First-principles data

When RuAlN₂ (P4̄m2, no. 115) is calculated with PBEsol, the stiffness matrix element C12 is 120.2 GPa, the stiffness matrix element C13 is 217.3 GPa, the stiffness matrix element C33 is 410.1 GPa, the stiffness matrix element C44 is 88.41 GPa, the largest local spin magnetic moment μ_spin is 0.312 μ_B and the ν (Hill average) is 0.357.
When TiRuAl (I4mm, no. 107) is calculated with PBEsol, the stiffness matrix element C12 is 118.2 GPa, the stiffness matrix element C13 is 143.9 GPa, the stiffness matrix element C33 is 209.2 GPa, the stiffness matrix element C44 is 96.13 GPa, the largest local spin magnetic moment μ_spin is 0.367 μ_B and the isotropically averaged Drude plasma energy is 3.001 eV.